Q: What does optB88-vdW//r2SCAN+rVV10 give for the reaction O-[C3H9Si]* + AlMe3 → O-AlMe2* + [C3H9Si]Me (AlMe3 = trimethylaluminium) at a full inhibitor layer of (dimethylamino)trimethylsilane (bound by SiMe3(NMe2) + H* → SiC3H9* + C2H7N; 2.8 per nm²), less one molecule per cell, on amorphous SiO2 with 4.1 OH per nm² (1.45 nm² cell) (remark: not checked against measurements; one patch of a glass that a learned potential made; the slab has a lower form)?
A: The energy of the transition state with respect to the separated reactants is 1.15 eV, the ΔE‡ (from the adsorbed state) is 2.14 eV, the energy change of reaction from isolated reactants to adsorbed products is -1.31 eV and the energy of the separated products relative to the separated reactants is -0.70 eV.

Task: estimate the rev-vdW-DF2//r2SCAN+rVV10 result for the reaction Ru(cymene)(chd) → C16H21Ru* + H* (by C-H scission; Ru(cymene)(chd) = (1,3-cyclohexadiene)(p-cymene)ruthenium) at a full inhibitor layer of butanethiol (bound by BuSH → C4H9S* + ½ H2; 5.7 per nm²) on clean Ru(0001) surface (supercell area of 1.57 nm²) (remark: not checked against measurements; from a constrained structure, not a true saddle).
Answer: energy of the transition state with respect to the separated reactants 6.53 eV, ΔE‡ (from the adsorbed state) 7.12 eV and ΔE<sub>TS</sub>, inhibited minus uninhibited surface, each at its best site 8.36 eV

Task: estimate the optB88-vdW//r2SCAN+rVV10 result for the reaction O-H* + HfCp2Cl2 → O-Hf(C5H5)Cl2* + CpH (HfCp2Cl2 = dichlorobis(cyclopentadienyl)hafnium) at a full inhibitor layer of bis(dimethylamino)dimethylsilane (bound by SiMe2(NMe2)2 + H* → SiC4H12N* + C2H7N; 1.7 per nm²), less one molecule per cell, on amorphous HfO2 with 6.7 OH per nm² (1.19 nm² cell) (remark: not checked against measurements; from a constrained structure, not a true saddle; one patch of a glass that a learned potential made).
Answer: energy of the transition state with respect to the separated reactants 0.71 eV, ΔE‡ (from the adsorbed state) 2.26 eV and ΔE<sub>TS</sub>, inhibited minus uninhibited surface, each at its best site 1.44 eV

Task: estimate the HSE06-D3(BJ)//r2SCAN+rVV10 result for the reaction [C2H3O2]* + Mo(cht)(CO)3 → [C2H3O2]Mo(cht)(CO)2* + CO (Mo(cht)(CO)3 = tricarbonyl(cycloheptatriene)molybdenum) at a full inhibitor layer of acetic acid (bound by AcOH + NH2* → C2H3O2* + NH3; 4.3 per nm²) on amorphous Si<sub>3</sub>N<sub>4</sub> with 4.3×10¹⁴ cm⁻² NH<sub>2</sub> and 4.3×10¹⁴ cm⁻² NH (supercell area of 1.16 nm²) (remark: not checked against measurements; an unconfirmed saddle; its edge-sharing tetrahedra may be unusually reactive; one patch of a glass that a learned potential made; the slab has a lower form).
Answer: energy of the transition state with respect to the separated reactants 1.01 eV and ΔE‡ (from the adsorbed state) 1.89 eV

Q: What does r2SCAN+rVV10 give for the reaction O-H* + PCl3 → O-PCl2* + HCl on amorphous Al2O3 with 7.2 OH per nm² (1.11 nm² cell) (remark: this method missed its lab check on barriers; a lower path may exist; one patch of a glass that a learned potential made; other bonds change too; the slab has a lower form)?
A: The energy of the transition state with respect to the separated reactants is 0.03 eV.

Task: estimate the r2SCAN+rVV10 result for the reaction [C4H9S]* + Ru(tmm)(CO)3 → [C4H9S]Ru(tmm)(CO)2* + CO (Ru(tmm)(CO)3 = tricarbonyl(trimethylenemethane)ruthenium) at a full inhibitor layer of diethyl sulfide (bound by Et2S → C4H9S* + ½ H2; 2.7 per nm²) on clean Cu(111) surface (supercell area of 1.48 nm²) (remark: not checked against measurements; an unconfirmed saddle).
Answer: energy of the transition state with respect to the separated reactants 1.23 eV and ΔE‡ (from the adsorbed state) 1.62 eV

Task: estimate the optB88-vdW//r2SCAN+rVV10 result for the reaction [C8H19O3P]* + Mo(CO)6 → [C8H19O3P]Mo(CO)5* + CO at a full inhibitor layer of octylphosphonic acid (bound by OctPO3H2 → PC8H18O3* + ½ H2; 5.4 per nm²) on clean W(110) surface (supercell area of 1.48 nm²) (remark: not checked against measurements; from a constrained structure, not a true saddle).
Answer: energy of the transition state with respect to the separated reactants 6.34 eV and ΔE‡ (from the adsorbed state) 7.06 eV

Q: What does rev-vdW-DF2//r2SCAN+rVV10 give for the reaction [CH3O]* + Ru(tmm)(CO)3 → [CH3O]Ru(tmm)(CO)2* + CO (Ru(tmm)(CO)3 = tricarbonyl(trimethylenemethane)ruthenium) at a full inhibitor layer of trimethoxy(propyl)silane (bound by Si(nPr)(OMe)3 → SiC5H13O2* + CH3O*; 1.7 per nm²) on pristine (100) surface of TiN (supercell area of 1.78 nm²) (remark: not checked against measurements; from a constrained structure, not a true saddle; the constraint may raise the top)?
A: The energy of the transition state with respect to the separated reactants is 2.06 eV.

Task: estimate the rev-vdW-DF2//r2SCAN+rVV10 result for the reaction MoO2(acac)2 → C10H13MoO6* + H* (by C-H scission; MoO2(acac)2 = bis(acetylacetonato)dioxomolybdenum) at a full inhibitor layer of aniline (bound by aniline → C6H6N* + ½ H2; 2.6 per nm²), less one molecule per cell, on clean Mo(110) surface (supercell area of 1.54 nm²) (remark: not checked against measurements; its electronic state is in doubt).
Answer: energy of the transition state with respect to the separated reactants -3.79 eV, ΔE‡ (from the adsorbed state) 1.06 eV and ΔE<sub>TS</sub>, inhibited minus uninhibited surface, each at its best site 2.04 eV

Q: What does r2SCAN on r2SCAN+rVV10 geometries give for the reaction Si-N + H2S → Si-SH + H-N of one molecule with one Si-N bond in amorphous silicon nitride with 20 at.% incorporated H (SiN:H, simulated as Si<sub>44</sub>N<sub>62</sub>H<sub>26</sub>) (mean of representative bonds, n = 3) (remark: barely checked against measurements; the glass is a bond-switching model; probably about 0.2 eV too low, to judge by coupled cluster on molecules; many such bonds gave no path; at some sites the attacked bond doesn't fully break; at some sites it includes a lasting rearrangement of the glass; at some sites a higher saddle may lie on the way)?
A: The E<sub>TS</sub> (vs. free gas + empty glass) is 3.20 eV.